Calculated properties

With LDA (VWN), we obtain for BrClI₂In₄ [Cm, #8] (remark: doubtful: it includes the strain energy of another functional's geometry) an energy of mixing from In2ClI and In2BrI in the C2/m structure of 2.202 meV/atom.